DFT results

Q: What does DFT-PBE give for a 2D slab of WSSe?
A: The softest optical mode frequency at q = 0 (negative if unstable) is 197.0 cm⁻¹.

Task: estimate the PET-MAD-S 1.6+D3(BJ) (machine-learned potential) result for rhombohedral ordered InP0.5Sb0.5 (R3m) (+4.5% [1-100]/[11-20] shear strain).
Answer: E_strained − E_unstrained 4.919 meV atom⁻¹ and τ 1.177 GPa

Q: What does WC give for trigonal MoVS3Se (P3m1) (-1.2% (0001) biaxial strain)?
A: The net spin moment is 0.07 μB per atom.

Q: What does DFT-PBEsol give for hexagonal AuCuGa2O4 (P-6m2) (under 3 GPa)?
A: The calculated smallest valence-to-conduction band gap at the same k-point is 1.473 eV.

Task: estimate the DFT-PBE result for monoclinic AuFeV2O7 (C2) (+0.5% (001) biaxial strain).
Answer: maximum spin magnetic moment on a single atom 3.923 Bohr magnetons, E_strained − E_unstrained 0.115 meV atom⁻¹ and average of the two in-plane principal stresses (tension taken as positive) 0.518 GPa

Task: estimate the DFT-PBEsol result for PtNiSn2 (P-3m1) (remark: doubtful: it includes the strain energy of another functional's geometry).
Answer: formation enthalpy -0.46 eV atom⁻¹

Q: What does DFT (LDA) give for a 2D slab of ordered Hf0.5Zr0.5NCl?
A: The calculated energy gap is 2.08 eV.

Task: estimate the DFT-r2SCAN result for Zr2InN2 (I4/mmm) (at 2 GPa) (remark: without LO-TO splitting).
Answer: top zone-centre optical mode 584 cm⁻¹